Calculated properties

HSE06-D3(BJ)//r2SCAN+rVV10 run on a-SiO2 with a surface OH coverage of 4.1 per nm², reaction [C4H10O3P]* + Ru(dmbd)(CO)3 → [C4H10O3P]Ru(dmbd)(CO)2* + CO (Ru(dmbd)(CO)3 = tricarbonyl(2,3-dimethylbutadiene)ruthenium) at a full inhibitor layer of butylphosphonic acid (bound by BuPO3H2 + OH* → PC4H10O3* + H2O; 3.4 per nm²), less one molecule per cell,, lateral cell area: 1.45 nm² (remark: not checked against measurements; a higher saddle may lie on the way; an unconfirmed saddle; one patch of a glass that a learned potential made; the reference layer relaxed to a lower form; the slab has a lower form) finished: apparent barrier (transition state vs. separated reactants) = 0.97 eV, activation barrier from the adsorbed state = 1.81 eV
r2SCAN+rVV10 run on bare Ru(0001), reaction [C2H3O2]* + HfI4 → I* + [C2H3O2]HfI3* at a full inhibitor layer of acetic acid (bound by AcOH → C2H3O2* + ½ H2; 7.6 per nm²), 1.57 nm² cell (remark: not checked against measurements) finished: apparent barrier (transition state vs. separated reactants) = 1.25 eV, activation barrier from the adsorbed state = 1.73 eV
rev-vdW-DF2//r2SCAN+rVV10 run on NH2/NH-terminated amorphous Si3N4 (4.3 NH2/nm², 4.3 NH/nm²), reaction N-H* + Ru(EtCp)2 → N-Ru(EtCp)* + EtCpH (Ru(EtCp)2 = bis(ethylcyclopentadienyl)ruthenium) at a full inhibitor layer of acetylacetone (enol) (bound by Hacac + NH2* → C5H7O2* + NH3; 3.4 per nm²), less one molecule per cell,, lateral cell area: 1.16 nm² (remark: not checked against measurements; its edge-sharing tetrahedra may be unusually reactive; one patch of a glass that a learned potential made; the slab has a lower form) finished: apparent barrier (transition state vs. separated reactants) = 2.62 eV, activation barrier from the adsorbed state = 3.38 eV, change in transition-state energy on inhibition, inhibited minus uninhibited, most favourable site on each surface = 1.00 eV, reaction energy from the separated reactants to the adsorbed products = 1.92 eV, reaction energy from the separated reactants to the separated products = 2.53 eV
rev-vdW-DF2//r2SCAN+rVV10 run on clean W(110) surface, reaction AlMe3 → AlMe2* + Me* (AlMe3 = trimethylaluminium) at a full inhibitor layer of butanethiol (bound by BuSH → C4H9* + S* + ½ H2; 2.7 per nm²), less one molecule per cell,, lateral cell area: 1.48 nm² (remark: not checked against measurements; from a constrained structure, not a true saddle) finished: apparent barrier (transition state vs. separated reactants) = -1.66 eV
optB88-vdW//r2SCAN+rVV10 run on amorphous Al2O3 with 7.2 OH per nm², reaction MoCl5 → MoCl4* + Cl* (with one of the surface's O pulled off it and onto the Mo in the product's settled form, so that the unit has no bond to the surface), 1.11 nm² cell (remark: r2SCAN+rVV10 missed its lab check on barriers; a higher saddle may lie on the way; one patch of a glass that a learned potential made; other bonds change too; the slab has a lower form) finished: apparent barrier (transition state vs. separated reactants) = -1.58 eV